TiN(100) (clean surface), reaction [C2H3O2]* + WCl5 → Cl* + [C2H3O2]WCl4* at a full inhibitor layer of acetic acid (bound by AcOH → C2H3O2* + ½ H2; 5.6 per nm²), 1.78 nm² supercell by r2SCAN+rVV10 (remark: an unconfirmed saddle) => q_Bader of the reacting Ti atom at the transition state 1.98 e, q_Bader of the reacting O atom at the transition state -1.26 e, q_Bader of the reacting W atom at the transition state 2.13 e, q_Bader of the reacting Cl atom at the transition state -0.61 e